[ωB97M-V/SMD//B3LYP-D4] Si–O bond cleavage in Si(OH)₃-OSi(OH)₂F (a cluster model of SiO₂) by F⁻ in aqueous solution, 3 extra explicit H2O, [etchant] = 1 M, associative pathway (remark: this method missed its lab check; the change with temperature is unreliable): effective activation Gibbs energy at 80 °C (maximum rise above the lowest preceding minimum, reactants included) = 54.1 kJ/mol, log10 of the Eyring rate constant per bond (s⁻¹) at 80 °C and 1 M etchant = 4.9
[ωB97M-V/SMD//B3LYP-D4] aqueous Zr-O scission with HF as the etching species (ZrF₃-OZr(OH)₃ cluster for ZrO₂), extra explicit waters: 3, etchant: 1 M, path: new group binds to the metal first (remark: this method missed its lab check; the change with temperature is unreliable; the metal has fewer neighbors than in many solids, so may react far more easily than its film; the metal may hold too few waters; ωB97M-V's barriers on metals are below measured ones; forms with a further bridge, which can be much lower, were left out): effective activation Gibbs energy at 80 °C (maximum rise above the lowest preceding minimum, reactants included) = 69.1 kJ/mol, log10 of the Eyring rate constant per bond (s⁻¹) at 80 °C and 1 M etchant = 2.6
[ωB97M-V/SMD//B3LYP-D4] the aqueous cleavage of the Si-C bond of Si(OH)2F-CH2SiH3 (a cluster model of SiC or SiCO) by two HF, 3 further explicit waters, etchant at 1 mol/L, its parts already together, associative path (remark: this method missed its lab check; the change with temperature is unreliable; B3LYP-D4 and ωB97M-V disagree, so the saddle may be misplaced): effective activation Gibbs energy at 80 °C (maximum rise above the lowest preceding minimum, reactants included) = 148.7 kJ/mol, log10 of the per-bond transition state theory rate in s⁻¹ at 80 °C with 1 M preformed etchant complex = -9.1
[ωB97M-V/SMD//B3LYP-D4] aqueous cleavage of the Si-O bond of SiF-O at a corner of the prism Si₆O₉, on the edge between its two triangles, whose other corners bear H (a cluster model of SiO₂) by HF, 3 extra explicit H2O, [etchant] = 1 M, associative pathway (remark: this method missed its lab check; the change with temperature is unreliable): effective activation Gibbs energy at 80 °C (maximum rise above the lowest preceding minimum, reactants included) = 59.9 kJ/mol, log10 of the Eyring rate constant per bond (s⁻¹) at 80 °C and 1 M etchant = 4.0
[ωB97M-V/SMD//B3LYP-D4] aqueous Si–Si bond cleavage in Si(SiH₃)₃-SiH₃ (a cluster model of silicon) by H2O with the assistance of H₃PO₄, 3 extra explicit H2O, [etchant] = 1 M, associative pathway (remark: this method missed its lab check; the change with temperature is unreliable): effective activation Gibbs energy at 80 °C (maximum rise above the lowest preceding minimum, reactants included) = 183.8 kJ/mol, log10 of the Eyring rate constant per bond (s⁻¹) at 80 °C and 1 M etchant = -14.3, effective activation Gibbs energy at 160 °C (maximum rise above the lowest preceding minimum, reactants included) = 198.9 kJ/mol, log10 of the Eyring rate constant per bond (s⁻¹) at 160 °C and 1 M etchant = -11.0
[ωB97M-V/SMD//B3LYP-D4] attack of H₃PO₄(aq) that breaks the Si–N bond of SiF₃-NHSiH₃ (a cluster representing silicon nitride), 4 extra explicit H2O, [etchant] = 1 M, associative pathway (remark: this method missed its lab check; the change with temperature is unreliable; another path, with a much lower barrier, may be taken instead; ωB97M-V's Si-N barriers are far below those from measured etch rates): effective activation Gibbs energy at 80 °C (maximum rise above the lowest preceding minimum, reactants included) = 47.1 kJ/mol, log10 of the Eyring rate constant per bond (s⁻¹) at 80 °C and 1 M etchant = 5.9, effective activation Gibbs energy at 160 °C (maximum rise above the lowest preceding minimum, reactants included) = 48.4 kJ/mol, log10 of the Eyring rate constant per bond (s⁻¹) at 160 °C and 1 M etchant = 7.1
[ωB97M-V/SMD//B3LYP-D4] wet-etch step in which aqueous NH₂OH, reacting through its O, breaks the Si-O bond of Si(OSiH₃)₂F-OSiH₃ (cluster model for SiO₂), 3 extra explicit H2O, [etchant] = 1 M, associative pathway (remark: this method missed its lab check; the change with temperature is unreliable): effective activation Gibbs energy at 80 °C (maximum rise above the lowest preceding minimum, reactants included) = 84.5 kJ/mol, log10 of the Eyring rate constant per bond (s⁻¹) at 80 °C and 1 M etchant = 0.4
[ωB97M-V/SMD//B3LYP-D4] neutral aqueous hydrolysis of Ge(SiH₃)(OH)₂–SiH₃ (a cluster mimicking SiGe) at the Ge–Si bond, in neat water with 2 additional explicit waters, direct route without adduct formation (remark: this method missed its lab check; the change with temperature is unreliable; ωB97M-V's barriers for Ge and SiGe are far above those from measured etch rates): effective activation Gibbs energy at 80 °C (maximum rise above the lowest preceding minimum, reactants included) = 172.8 kJ/mol, log10 of the Eyring rate constant per bond (s⁻¹) in pure water at 80 °C = -12.7, effective activation Gibbs energy at 160 °C (maximum rise above the lowest preceding minimum, reactants included) = 186.0 kJ/mol, log10 of the Eyring rate constant per bond (s⁻¹) in pure water at 160 °C = -9.5
[ωB97M-V/SMD//B3LYP-D4] the aqueous cleavage of the Si-Si bond of Si(OH)3-SiH2PH2 (a cluster model of phosphorus-doped silicon) by water, 3 further explicit waters, in pure water, associative path (remark: this method missed its lab check; the change with temperature is unreliable): effective activation Gibbs energy at 80 °C (maximum rise above the lowest preceding minimum, reactants included) = 104.7 kJ/mol, log10 of the Eyring rate constant per bond (s⁻¹) in pure water at 80 °C = -2.6, effective activation Gibbs energy at 160 °C (maximum rise above the lowest preceding minimum, reactants included) = 119.7 kJ/mol, log10 of the Eyring rate constant per bond (s⁻¹) in pure water at 160 °C = -1.5
[ωB97M-V/SMD//B3LYP-D4] reaction in which H₂O₂ in water oxidizes the aluminum–arsenic bond of the AlAs model cluster AlCl₂(H₂O)-AsH₂, 3 additional explicit water molecules, 1 M etchant, stepwise oxidation (remark: this method missed its lab check; the change with temperature is unreliable; B3LYP-D4 and ωB97M-V disagree, so the saddle may be misplaced; probably too high, as this functional overestimates saddles with a long O-O bond; the metal has fewer neighbors than in many solids, so may react far more easily than its film; the metal may hold too few waters; ωB97M-V's barriers on metals are below measured ones): effective activation Gibbs energy at 80 °C (maximum rise above the lowest preceding minimum, reactants included) = 87.3 kJ/mol, log10 of the Eyring rate constant per bond (s⁻¹) at 80 °C and 1 M etchant = 0.0
[ωB97M-V/SMD//B3LYP-D4] HF-induced cleavage of the Sn-O bond in the Sn(OH)₃-OIn(OH)₂(H₂O) cluster model of an In, Ga, Zn or Sn oxide (e.g. IGZO or ITO), in aqueous solution, extra explicit waters: 3, etchant: 1 M, path: new group binds to the metal first (remark: this method missed its lab check; the change with temperature is unreliable; the metal has fewer neighbors than in many solids, so may react far more easily than its film; the metal may hold too few waters; ωB97M-V's barriers on metals are below measured ones; forms with a further bridge, which can be much lower, were left out): effective activation Gibbs energy at 80 °C (maximum rise above the lowest preceding minimum, reactants included) = 54.3 kJ/mol, log10 of the Eyring rate constant per bond (s⁻¹) at 80 °C and 1 M etchant = 4.8
[ωB97M-V/SMD//B3LYP-D4] the aqueous cleavage of the Si-Si bond of SiH-Si at a corner of a ten-atom cage cut from silicon and capped with H, as on a (111) face (a cluster model of silicon) by water (helped by NH3), 3 further explicit waters, etchant at 1 mol/L, direct path with no adduct (remark: this method missed its lab check; the change with temperature is unreliable): effective activation Gibbs energy at 80 °C (maximum rise above the lowest preceding minimum, reactants included) = 99.4 kJ/mol, log10 of the Eyring rate constant per bond (s⁻¹) at 80 °C and 1 M etchant = -1.8